Computed values

Compound  System  Method  Remark  R(Si-O) in the transition-state geometry, new bond [Å]  Distance between H and O at the transition state, the shorter of two bonds the reaction forms [Å]  TS bond distance H-O, longer of the two bonds formed in the reaction [Å]  Transition-state interatomic distance of the O–H bond broken in the reaction, smaller of two values [Å]  TS bond length of the longer of the two O–H bonds that are cleaved [Å]  d(Si–O) at the TS (bond cleaved) [Å]
amorphous SiO2 with 4.1 OH per nm²  reaction O-SiPh(OMe)2* + H2O → O-SiPh(OH)(OMe)* + MeOH (co-reactant's ligand exchange; following O-H* + SiPh(OMe)3 → O-SiPh(OMe)2* + MeOH; the grafted Si is bonded to one O of the surface), 1.45 nm² cell  r2SCAN+rVV10  one patch of a glass that a learned potential made  1.79  1.16  1.64  1.00  1.22  1.83